{"compound": "thermal ALD of Ni2Al3 on Al-terminated Ni2Al3(10-11) from Ni(iPr-dad)2, then Al(CH3)2Cl, then H2", "system": "doses: 10 Pa for 2 s then 100 Pa for 10 s then 100 Pa for 10 s, with 5 s purges, iPr-dad: 1,4-diisopropyl-1,4-diazabutadiene", "method": "a mean-field microkinetic model on RPBE//rev-vdW-DF2 (worse than guessing on published processes)", "remark": "this model missed its lab check; the precursor already loosens a ligand as it lands; the model has no sink for the precursor's carbon, so any that stays limits growth; saturation is unsure, as dense layers rebuild the surface; the cycles deposit an excess of the co-reactant's metal, with solid C favoured; the co-reactant alone keeps depositing its own metal", "net Al atom uptake per ALD cycle at 300 °C [atoms/nm²]": 3.1, "net Ni atom uptake per ALD cycle at 300 °C [atoms/nm²]": 0.00, "net Al atom uptake per ALD cycle at 400 °C [atoms/nm²]": 82, "net Ni atom uptake per ALD cycle at 400 °C [atoms/nm²]": 0.00}
{"compound": "o-HfO2", "space_group": "Pca21, no. 29", "system": "Zr_Hf-Ti_Hf, charge +1, spin 1/2, about C1 symmetry, nucleus: Zr with 7 O at 2.01 to 2.51 Å, part of the defect, 4.68 Å from the atom with the most spin", "method": "r2SCAN on HSE06 geometries", "remark": "not checked against measurements; a lower, rearranged state exists; the electron may be partly the host's own", "quadrupole interaction constant eQV_zz/h for zirconium-91 [MHz]": -41.8}